Calculated properties

formula, space group, system, theory, conduction-band effective mass [m₀]
TiZrLi₄Si₂O₁₀, #99, biaxially strained by +2.4% in the (001) plane, LAK, 2.72
tetragonal ZrOS, #129, -, GLLB-SC, 0.42
Mo₂SSe₃, -, atomically thin sheet, LDA, 0.61
Sn₃CdO₄, -, atomically thin sheet, PBEsol, 2.51